Calculated properties

rocksalt BP by LDA -> N(E) within ~0.2 eV of EF 0.380 states/eV per atom, average vF 10.81 10⁵ m/s
zincblende GaP in F4̄3m by GW (G₀W₀@LDA) -> calculated electronic band gap 2.3 eV; vs measured: band gap 2.26 eV (approximate)
Y₂Sc₃N₅ in C2/m, uniaxially strained by -1.6% along [100] by PBEsol -> maximum first-shell bond length around nitrogen 2.397 Å, mean strain normal to the load axis 0.338 %
IrPtSi2 in P21/m, -1% biaxial strain in the (010) plane by revPBE -> N(E) within ~0.2 eV of EF 0.140 states/eV per atom